Calculated properties

When CsNa2Sb [R3m] is calculated with DFT (LDA) (remark: doubtful: it includes the strain energy of another functional's geometry), the E_f is -0.41 eV/atom.
When LiFeBr2I2 [#5] (-1.5% isotropic strain within the (001) plane) is calculated with DFT-PBEsol, the net spin moment is 0.00 Bohr magnetons per atom.
We ran DFT-PBEsol on NiMg3 [#221] and found that its average volume per atom is 17.2 Å^3/atom.
When Y2ZrC3 [#164] is calculated with MACE-MPA-0 (machine-learned potential) (remark: without LO-TO splitting), the highest Γ-point phonon frequency is 481 cm⁻¹.
When La3RuSn [#221] is calculated with optPBE-vdW, the average volume per atom is 32.8 Å^3/atom.
When Co5Si3 [Cmmm] is calculated with DFT (LDA) (remark: doubtful: it includes the strain energy of another functional's geometry), the E_f is -0.59 eV/atom.
We ran vdW-DF3-opt2 on CuHg2GaS4 [#121] (remark: doubtful: it includes the strain energy of another functional's geometry) and found that its E_f is -0.41 eV/atom.
We ran PET-OMat-S (machine-learned potential) on Hf2ZrGe2 [#127] and found that its elastic constant C44 is 91.30 GPa, its νH is 0.240, its longitudinal sound velocity vl (polycrystalline) is 4.741 km s⁻¹, its polycrystalline transverse sound velocity is 2.773 km s⁻¹ and its ΘD (elastic) is 342.1 K.